Calculated properties

Crystal, Case, Method, Remark, Ground-state Bader charge of C [e], "Q_Bader of C (final state, incl. core-hole charge) [e]", Change in adsorbate Bader electron population from the ground state to the core-hole state (overestimates electron transfer), Full span of initial-state C 1s XPS shifts within the set of like atoms (highest − lowest) [eV]
a-SiO2 with OH coverage of 4.1 nm⁻², "C atom (in a molecule with no bond to the surface; bonded to 3 H and C; one of 2 alike) of intact adsorbed 3-hexyne, surface coverage 0.69 nm⁻²", r²SCAN on r²SCAN+rVV10 geometries, "one small patch, and a learned potential made the glass; the surface is metastable, as it has a lower form", 0.02, -1.07, 0.04, 0.16